DFT results

According to r2SCAN meta-GGA, a NiCo2Si6(010) slab [Immm] (without spin polarization) has a surface energy of 1.84 J/m2.
According to r2SCAN meta-GGA, a Zn2CuLuO4(10-14) slab [R-3m] has a surface energy of 1.05 J/m2.
According to r2SCAN meta-GGA, a Mo2ScN4(100) slab [Pnnm] has a surface energy of 1.79 J/m2.
At the r2SCAN meta-GGA level, the (111) surface of Li2HgAl2S5 [Cm] shows a surface energy of 0.53 J/m2.
According to DFT (PBEsol), a beta-HfB2O5(010) slab has a surface energy of 1.24 J/m2.
According to r2SCAN meta-GGA, an In2Pt2Sc(012) slab [Pmmn] has a surface energy of 1.11 J/m2.
At the r2SCAN meta-GGA level, an orthorhombic calcium bismuth tantalate(110) slab shows a surface energy of 1.09 J/m2.
According to r2SCAN meta-GGA, an Al2Pd(311) slab [Fm-3m] has a surface energy of 1.33 J/m2.